formula; case; method; remark; adsorption energy difference from the bare surface (positive if weaker) [eV]
HI adsorbed on Mo(110) precovered with 1.7 PhEt per nm²; 1.75 nm² cell, PhEt: ethylbenzene; rev-vdW-DF2; "this method missed its lab check on clean surfaces; an adsorbed state may be short-lived; the search may have missed a lower arrangement of the layer; the clean surface's cell may differ in width"; 0.06
BH₃/Ru(10-15) with 1.8 acac nm⁻² preadsorbed; 1.69 nm² cell, acac: acetylacetonate; RPBE//rev-vdW-DF2; "the same calculation in rev-vdW-DF2 missed its lab check on clean surfaces; the clean surface's cell may differ in width"; -0.07